Calculated properties

O vacancy with added NH near the interface of amorphous HfO2 on amorphous SiO2, 0.3 Å into the amorphous HfO2 from interface 1
functional: hybrid DFT (HSE06)
remark: one site in one model; shallow levels aren't counted; includes a wider rearrangement of the stack
stable charge with the Fermi level at the VBM of amorphous HfO2: 2 e
stable charge with the Fermi level at the CBM of amorphous HfO2: -2 e

defect complex of an oxygen vacancy and an added hydrogen atom near the a-HfO2/a-Al2O3 heterointerface, 1.9 Å into the amorphous HfO2 from interface 1
functional: DFT (r2SCAN)
remark: one site in one model; shallow levels aren't counted; the passivant doesn't stay bonded at the defect; a nearby site is lower; a lower state of another sort isn't counted; includes a wider rearrangement of the stack
stable charge with the Fermi level at the VBM of amorphous HfO2: 3 e
stable charge with the Fermi level at the CBM of amorphous HfO2: -1 e